DFT results

bare W(110), Mo(CO)6 adsorbed on a full inhibitor layer of 1,2,4-triazole (bound by triazole → C2H3N3*; 2.7 per nm²), 1.48 nm² cell, gas at 10 Pa
functional: transition-state theory on r2SCAN+rVV10
remark: not checked against measurements; with estimated vibrations
log10 of the equilibrium site occupancy (fraction of sites) by the intact molecule at 250 °C, neglecting reactions: -7.5